Computed values

* CaIrZnAl in Cmc21: r2SCAN Ir quadrupolar coupling magnitude 98.1 MHz, highest ν_NQR(Ir) 51.5 MHz
* LaRhPt4 in Cmmm: r2SCAN electric field gradient (EFG) Vzz at rhodium nuclei -2.24 ×10²¹ V/m², (Vxx − Vyy)/Vzz at the Rh site 0.58
* Sr2Au6Si in Fm-3m: r2SCAN electric field gradient (EFG) Vzz at gold nuclei -17.7 ×10²¹ V/m², (Vxx − Vyy)/Vzz at the Au site 0.00, Au quadrupolar coupling magnitude 234 MHz, highest ν_NQR(Au) 117 MHz
* CsFeMo2O8 in P-3, at 300 K: r2SCAN+U median relaxation time τ of the heat carriers in the direction of maximum thermal conductivity 1.7 ps
* YInSe2 in R-3m: HSE06 + SOC undoped electrical conductivity over relaxation time at 900 K 0.011 ×10¹⁸ per Ω m s
* MnAlO3 in P-1: r2SCAN + SOC Mn orbital moment for magnetization along [0.30 0.40 1] -0.003 Bohr magnetons
* InNbO4 in P2/c, interstitial Nb: r2SCAN with HSE06 band edges (2+/1+) CTL above the VBM 3.58 eV, (2+/1+) CTL below the CBM 1.23 eV, (1+/0) CTL above the VBM 4.06 eV, donor ionization energy (1+/0) 0.74 eV, acceptor ionization energy (0/1-) 4.28 eV, (0/1-) CTL below the CBM 0.53 eV
* Sc2MnSi2 in C2/m: r2SCAN TN 687 K, MFA critical temperature Tc 948 K, slowest spin-wave velocity vsw 37 km/s